First-principles data

* amorphous phase of In-Ga-Zn-O with 2:1:3 cation stoichiometry, O atom (bonded to 1 In and 4 Zn; 3.13 Å from the defect) at an O vacancy (charge +2; the missing O was bonded to 2 In and 1 Zn; nearest metals Zn at 2.4 Å, Zn at 2.6 Å, In at 2.7 Å, In at 3.0 Å and In at 3.1 Å): HSE06 on r²SCAN geometries (remark: such values missed their lab check; a learned potential made the glass) nuclear quadrupole coupling constant C_Q of ¹⁷O -1.94 MHz
* amorphous phase of In-Ga-Zn-O with 1:1:2 cation stoichiometry, O atom (bonded to 1 In, 1 Ga and 2 Zn; 2.93 Å from the defect) at interstitial H (charge +1; as a hydroxyl; nearest metals Zn at 2.4 Å, In at 2.6 Å, In at 2.7 Å, Zn at 2.9 Å and Zn at 3.0 Å): HSE06 on r²SCAN geometries (remark: such values missed their lab check; a learned potential made the glass) nuclear quadrupole coupling constant C_Q of ¹⁷O 4.73 MHz
* amorphous GaZnO_x (Ga/Zn = 1/1), O atom (neighbours Zn at 1.93 Å (which has 4 O), Ga at 1.94 Å (4 O), Ga at 1.96 Å (5 O); 3.5 Å from the defect) at interstitial H (charge -1; as H on metal; nearest metals Ga at 1.5 Å, Zn at 2.1 Å, Ga at 2.7 Å, Zn at 2.9 Å and Ga at 3.1 Å): LAK on r²SCAN geometries (remark: such values missed their lab check; a learned potential made the glass; usually not the lowest form at this charge) nuclear quadrupole coupling constant C_Q of ¹⁷O -3.80 MHz, asymmetry parameter η of the electric field gradient tensor 0.68
* amorphous phase of In-Ga-Zn-O with 1:4:1 cation stoichiometry, O atom (bonded to 1 In, 1 Ga and 1 Zn; 3.52 Å from the defect) at interstitial H (charge +1; as a hydroxyl; nearest metals Ga at 2.4 Å, In at 2.7 Å, Ga at 3.0 Å, Zn at 3.1 Å and Ga at 3.4 Å): r2SCAN (remark: such values missed their lab check; a learned potential made the glass) nuclear quadrupole coupling constant C_Q of ¹⁷O 5.22 MHz, asymmetry parameter η of the electric field gradient tensor 0.09
* amorphous InGaO_x (In/Ga = 1/1), O atom (bonded to 2 In and 1 Ga; 2.60 Å from the defect) at an O vacancy holding two H (charge 0; as two H on metals; the missing O was bonded to 3 In and 1 Ga; nearest metals In at 1.9 Å, In at 2.1 Å, Ga at 2.4 Å, In at 2.5 Å and In at 3.9 Å): HSE06 on r²SCAN geometries (remark: such values missed their lab check; a learned potential made the glass) nuclear quadrupole coupling constant C_Q of ¹⁷O 4.97 MHz
* amorphous InGaO_x (In/Ga = 1/5), O atom (bonded to 1 In and 2 Ga at 1.88 to 2.13 Å), defect-free, melt-quenched sample 4: r2SCAN (remark: such values missed their lab check; a learned potential made the glass) nuclear quadrupole coupling constant C_Q of ¹⁷O -4.15 MHz, asymmetry parameter η of the electric field gradient tensor 0.80
* amorphous phase of In-Ga-Zn-O with 5:1:6 cation stoichiometry, O atom (bonded to 1 In, 1 Ga and 1 Zn; 3.94 Å from the defect) at an O vacancy holding one H (charge +1; as H on metal; the missing O was bonded to 3 In; nearest metals In at 2.1 Å, In at 2.3 Å, In at 2.5 Å, Zn at 3.4 Å and In at 3.5 Å): HSE06 on r²SCAN geometries (remark: such values missed their lab check; a learned potential made the glass) nuclear quadrupole coupling constant C_Q of ¹⁷O 2.78 MHz
* amorphous Ga2O3, O atom (bonded to 4 Ga; 3.01 Å from the defect) at interstitial H (charge +1; as a hydroxyl; nearest metals Ga at 2.5 Å, Ga at 2.5 Å, Ga at 2.6 Å, Ga at 2.8 Å and Ga at 2.8 Å): LAK on r²SCAN geometries (remark: such values missed their lab check; a learned potential made the glass; the sign means little, as η is near 1) nuclear quadrupole coupling constant C_Q of ¹⁷O 2.30 MHz
* amorphous InZnO_x (In/Zn = 5/1), O atom (bonded to 3 In and 1 Zn; 3.09 Å from the defect) at interstitial H (charge +1; as a hydroxyl; nearest metals Zn at 2.4 Å, In at 2.6 Å, In at 2.7 Å, In at 2.8 Å and Zn at 2.8 Å): r2SCAN (remark: such values missed their lab check; a learned potential made the glass) nuclear quadrupole coupling constant C_Q of ¹⁷O 4.41 MHz, asymmetry parameter η of the electric field gradient tensor 0.60
* amorphous GaZnO_x (Ga/Zn = 1/5), O atom (bonded to 3 Ga; 3.85 Å from the defect) at interstitial H (charge -1; as a hydroxyl; nearest metals Ga at 2.4 Å, Zn at 2.6 Å, Zn at 2.7 Å, Zn at 2.8 Å and Zn at 2.8 Å): r2SCAN (remark: such values missed their lab check; a learned potential made the glass; metals trap two of the electrons, and in HSE06 such forms are almost never as stable as charge +1; includes a lasting rearrangement of the glass) nuclear quadrupole coupling constant C_Q of ¹⁷O 6.03 MHz, asymmetry parameter η of the electric field gradient tensor 0.21
* amorphous InGaO_x (In/Ga = 2/1), O atom (bonded to 4 In; 2.66 Å from the defect) at interstitial H (charge -1; as a hydroxyl; nearest metals In at 2.5 Å, In at 2.7 Å, In at 2.7 Å, In at 2.7 Å and In at 2.8 Å): HSE06 on r²SCAN geometries (remark: such values missed their lab check; a learned potential made the glass; metals trap two of the electrons, and in HSE06 such forms are almost never as stable as charge +1; includes a lasting rearrangement of the glass; the sign means little, as η is near 1) nuclear quadrupole coupling constant C_Q of ¹⁷O -2.51 MHz
* amorphous phase of In-Ga-Zn-O with 5:1:3 cation stoichiometry, O atom (bonded to 2 In and 2 Zn; 3.72 Å from the defect) at an O vacancy holding one H (charge -1; as H on metal; the missing O was bonded to 2 In and 2 Zn; nearest metals Zn at 1.7 Å, Zn at 2.0 Å, In at 2.3 Å, In at 2.4 Å and Ga at 3.5 Å): HSE06 on r²SCAN geometries (remark: such values missed their lab check; a learned potential made the glass; it may ionize in a larger cell; metals trap two of the electrons, and in HSE06 such forms are almost never as stable as charge +1) nuclear quadrupole coupling constant C_Q of ¹⁷O 4.46 MHz
* amorphous phase of In-Ga-Zn-O with 1:3:6 cation stoichiometry, O atom (bonded to 1 Ga and 3 Zn at 1.87 to 2.06 Å), defect-free, melt-quenched sample 5: HSE06 on r²SCAN geometries (remark: such values missed their lab check; a learned potential made the glass; the sign means little, as η is near 1) nuclear quadrupole coupling constant C_Q of ¹⁷O 1.92 MHz
* amorphous In-Ga-Zn oxide (In:Ga:Zn = 3:1:1), O atom (bonded to 1 In, 1 Ga and 1 Zn; 3.89 Å from the defect) at interstitial H (charge -1; as H on metal; nearest metals Ga at 1.8 Å, In at 1.9 Å, Zn at 3.0 Å, In at 3.4 Å and In at 3.4 Å): r2SCAN (remark: such values missed their lab check; a learned potential made the glass; usually not the lowest form at this charge) nuclear quadrupole coupling constant C_Q of ¹⁷O 5.26 MHz, asymmetry parameter η of the electric field gradient tensor 0.31
* amorphous In-Ga oxide (In:Ga = 1:2), O atom (bonded to 3 Ga at 1.86 to 1.97 Å), defect-free, quenched sample 3: r2SCAN (remark: such values missed their lab check; a learned potential made the glass) nuclear quadrupole coupling constant C_Q of ¹⁷O 6.13 MHz, asymmetry parameter η of the electric field gradient tensor 0.26
* amorphous phase of In-Ga-Zn-O with 2:3:1 cation stoichiometry, O atom (bonded to 1 In and 2 Ga; to 1 In, 2 Ga and 1 Zn without the defect; 2.37 Å from the defect) at an O vacancy (charge +2; the missing O was bonded to 1 In and 2 Ga; nearest metals Ga at 2.0 Å, In at 2.0 Å, Ga at 3.0 Å, Ga at 3.1 Å and Ga at 3.5 Å): HSE06 on r²SCAN geometries (remark: such values missed their lab check; a learned potential made the glass; the sign means little, as η is near 1) nuclear quadrupole coupling constant C_Q of ¹⁷O 5.20 MHz
* amorphous In-Zn oxide (In:Zn = 1:1), O atom (bonded to 3 In and 2 Zn; 3.32 Å from the defect) at an O vacancy (charge 0; the missing O was bonded to 3 In; nearest metals In at 2.0 Å, In at 2.3 Å, In at 2.6 Å, Zn at 3.2 Å and Zn at 3.3 Å): r2SCAN (remark: such values missed their lab check; a learned potential made the glass; it may ionize in a larger cell; the sign means little, as η is near 1) nuclear quadrupole coupling constant C_Q of ¹⁷O 0.81 MHz, asymmetry parameter η of the electric field gradient tensor 0.94
* amorphous InZnO_x (In/Zn = 2/1), O atom (bonded to 3 In and 1 Zn; 3.70 Å from the defect) at interstitial H (charge -1; as a hydroxyl; nearest metals In at 2.4 Å, In at 2.5 Å, In at 2.6 Å, Zn at 2.6 Å and In at 2.9 Å): LAK on r²SCAN geometries (remark: such values missed their lab check; a learned potential made the glass; the structure isn't a minimum in HSE06; it may ionize in a larger cell; metals trap two of the electrons, and in HSE06 such forms are almost never as stable as charge +1; includes a lasting rearrangement of the glass; the sign means little, as η is near 1) nuclear quadrupole coupling constant C_Q of ¹⁷O 1.91 MHz
* amorphous InGaZnO4 (cooled at 270 K/ps), O atom (bonded to 2 In, 1 Ga and 1 Zn; to 1 In and 3 Zn without the defect; 2.76 Å from the defect) at an O vacancy with one H 3.5 Å away (charge -1; as H on metal; the missing O was bonded to 1 In and 3 Zn; the metals nearest to the vacant site are In at 1.6 Å, In at 1.8 Å, Zn at 2.0 Å, Zn at 3.6 Å and In at 3.9 Å): HSE06 on r²SCAN geometries (remark: such values missed their lab check; a learned potential made the glass; metals trap two of the electrons, and in HSE06 such forms are almost never as stable as charge +1; includes a lasting rearrangement of the glass) nuclear quadrupole coupling constant C_Q of ¹⁷O 3.30 MHz
* amorphous GaZnO_x (Ga/Zn = 2/1), O atom (bonded to 2 Ga and 1 Zn at 1.84 to 1.94 Å) (the 3rd highest in coupling of 3 such), defect-free, melt-quenched sample 5: HSE06 on r²SCAN geometries (remark: such values missed their lab check; a learned potential made the glass) nuclear quadrupole coupling constant C_Q of ¹⁷O 4.15 MHz
* amorphous phase of In-Ga-Zn-O with 1:2:1 cation stoichiometry, O atom (bonded to 1 In and 2 Ga; 3.64 Å from the defect) at interstitial H (charge +1; as a hydroxyl; nearest metals Ga at 2.4 Å, Ga at 2.8 Å, Ga at 2.8 Å, Zn at 2.8 Å and Ga at 2.9 Å): r2SCAN (remark: such values missed their lab check; a learned potential made the glass; includes a lasting rearrangement of the glass) nuclear quadrupole coupling constant C_Q of ¹⁷O 5.00 MHz, asymmetry parameter η of the electric field gradient tensor 0.37
* amorphous InZnO_x (In/Zn = 1/2), O atom (bonded to 2 In and 2 Zn at 1.96 to 2.23 Å), defect-free, melt-quenched sample 5: r2SCAN (remark: such values missed their lab check; a learned potential made the glass) nuclear quadrupole coupling constant C_Q of ¹⁷O 2.82 MHz, asymmetry parameter η of the electric field gradient tensor 0.62
* amorphous GaZnO_x (Ga/Zn = 5/1), O atom (bonded to 3 Ga at 1.85 to 1.88 Å), defect-free, melt-quenched sample 6: HSE06 on r²SCAN geometries (remark: such values missed their lab check; a learned potential made the glass) nuclear quadrupole coupling constant C_Q of ¹⁷O 6.00 MHz
* amorphous GaZnO_x (Ga/Zn = 1/2), O atom (bonded to 3 Ga; 2.83 Å from the defect) at an O vacancy with one H 4.0 Å away (charge -1; as H on metal; the missing O was bonded to 1 Ga and 2 Zn; the metals nearest to the vacant site are Zn at 1.4 Å, Zn at 1.7 Å, Ga at 2.1 Å, Ga at 3.1 Å and Zn at 3.2 Å): r2SCAN (remark: such values missed their lab check; a learned potential made the glass; metals trap two of the electrons, and in HSE06 such forms are almost never as stable as charge +1) nuclear quadrupole coupling constant C_Q of ¹⁷O 5.66 MHz, asymmetry parameter η of the electric field gradient tensor 0.48
* amorphous phase of In-Ga-Zn-O with 3:2:1 cation stoichiometry, O atom (bonded to 3 In; 3.19 Å from the defect) at an O vacancy (charge +2; the missing O was bonded to 1 In and 2 Ga; nearest metals Ga at 1.9 Å, Ga at 2.1 Å, In at 2.1 Å, In at 3.3 Å and Ga at 3.5 Å): HSE06 on r²SCAN geometries (remark: such values missed their lab check; a learned potential made the glass; includes a lasting rearrangement of the glass) nuclear quadrupole coupling constant C_Q of ¹⁷O 5.10 MHz
* amorphous InGaO_x (In/Ga = 3/1), O atom (bonded to 3 In; 2.74 Å from the defect) at an O vacancy holding one H (charge +1; as H on metal; the missing O was bonded to 3 In; nearest metals In at 2.2 Å, In at 2.5 Å, In at 2.6 Å, In at 2.8 Å and Ga at 3.0 Å): LAK on r²SCAN geometries (remark: such values missed their lab check; a learned potential made the glass) nuclear quadrupole coupling constant C_Q of ¹⁷O 5.16 MHz
* amorphous phase of In-Ga-Zn-O with 1:1:4 cation stoichiometry, O atom (bonded to 4 Zn; 3.93 Å from the defect) at an O vacancy holding one H (charge +1; as H on metal; the missing O was bonded to 1 In and 2 Zn; nearest metals Zn at 1.7 Å, Zn at 1.7 Å, Zn at 2.8 Å, In at 3.0 Å and In at 3.3 Å): r2SCAN (remark: such values missed their lab check; a learned potential made the glass; includes a lasting rearrangement of the glass; the sign means little, as η is near 1) nuclear quadrupole coupling constant C_Q of ¹⁷O -2.80 MHz, asymmetry parameter η of the electric field gradient tensor 0.97
* amorphous phase of In-Ga-Zn-O with 4:1:1 cation stoichiometry, O atom (bonded to 2 In and 2 Zn; to 2 In and 1 Zn without the defect; 3.62 Å from the defect) at an O vacancy with one H 4.2 Å away (charge -1; as H on metal; the missing O was bonded to 1 In and 2 Ga; the metals nearest to the vacant site are Zn at 1.7 Å, In at 1.8 Å, In at 2.3 Å, In at 2.4 Å and Ga at 3.5 Å): HSE06 on r²SCAN geometries (remark: such values missed their lab check; a learned potential made the glass; metals trap two of the electrons, and in HSE06 such forms are almost never as stable as charge +1) nuclear quadrupole coupling constant C_Q of ¹⁷O 4.17 MHz
* a-In2O3, O atom (bonded to 4 In; 3.02 Å from the defect) at an O vacancy (charge 0; the missing O was bonded to 4 In; nearest metals In at 2.0 Å, In at 2.2 Å, In at 2.5 Å, In at 2.5 Å and In at 3.4 Å): LAK on r²SCAN geometries (remark: such values missed their lab check; a learned potential made the glass; it may ionize in a larger cell; the sign means little, as η is near 1) nuclear quadrupole coupling constant C_Q of ¹⁷O -1.88 MHz
* amorphous InZnO_x (In/Zn = 1/3), O atom (bonded to 1 In and 3 Zn; 3.32 Å from the defect) at interstitial H (charge +1; as a hydroxyl; nearest metals Zn at 2.3 Å, Zn at 2.4 Å, In at 2.7 Å, Zn at 2.9 Å and Zn at 3.2 Å): LAK on r²SCAN geometries (remark: such values missed their lab check; a learned potential made the glass; includes a lasting rearrangement of the glass) nuclear quadrupole coupling constant C_Q of ¹⁷O -2.35 MHz